Ba4Mo2TcO12 (R-3m) was studied in r²SCAN+U, where its ρ_calc equals 6.25 g/cm3 and its signed distance to the hull of all other phases (positive above) equals 47 meV per atom.